{"compound": "amorphous SiO2 with 4.1 OH per nm²", "system": "reaction O-H* + Mn(iPr-amd)2 → O-Mn(iPr-amd)* + HiPr-amd (Mn(iPr-amd)2 = bis(N,N'-diisopropylacetamidinato)manganese) at a full inhibitor layer of (dimethylamino)trimethylsilane (bound by SiMe3(NMe2) + H* → SiC3H9* + C2H7N; 2.8 per nm²), less one molecule per cell,, 1.45 nm² cell", "method": "HSE06-D3(BJ)//r²SCAN+rVV10", "remark": "not checked against measurements; crowded by its periodic images; one patch of a glass that a learned potential made; the slab has a lower form", "activation energy E_a referenced to the adsorbed state [eV]": 0.69}
{"compound": "pristine (100) surface of TiN", "system": "reaction Mo(CO)6 → MoC6O6* (in which its C bonds to the surface's N), supercell area of 1.16 nm²", "method": "RPBE//r²SCAN+rVV10", "remark": "r2SCAN+rVV10 missed its lab check on barriers", "activation energy E_a referenced to the adsorbed state [eV]": 0.74, "ΔE‡ relative to the separated reactants [eV]": 1.55}
{"compound": "distorted bare cubic TaN(100) surface", "system": "reaction Mo(cht)(CO)3 → Mo(cht)(CO)2* + CO* (Mo(cht)(CO)3 = tricarbonyl(cycloheptatriene)molybdenum), supercell area of 1.54 nm²", "method": "rev-vdW-DF2//r²SCAN+rVV10", "remark": "r2SCAN+rVV10 missed its lab check on barriers; a structure isn't fully relaxed; its electronic state is in doubt; the adsorbed molecule has a nearly broken bond; the ideal slab's distortion is peculiar to this cell", "activation energy E_a referenced to the adsorbed state [eV]": 1.75}
{"compound": "Ge(100)-(2×1) with H-Ge-Ge-H surface dimers (one H per dimer atom)", "system": "reaction Ge-H* + aniline → Ge-NHPh* + H2, supercell area of 1.28 nm²", "method": "r²SCAN+rVV10", "remark": "this method missed its lab check on barriers; a lower path may exist", "activation energy E_a referenced to the adsorbed state [eV]": 2.04, "ΔE‡ relative to the separated reactants [eV]": 1.65}